Computed values

## YLuCo2C2 (Fmmm)
HSE06 results
remark: doubtful
energy of mixing from YCoC and LuCoC in the P42/mmc structure: 2.618 meV/atom

## YLu3Co4C4 (I-42m)
GGA-PBEsol results
energy of mixing from YCoC and LuCoC in the P42/mmc structure: 1.100 meV/atom
Poisson's ratio (Hill average): 0.309
longitudinal speed of sound in a polycrystal: 5.286 km/s
transverse speed of sound in a polycrystal: 2.778 km/s
elastic Debye temperature: 384.4 K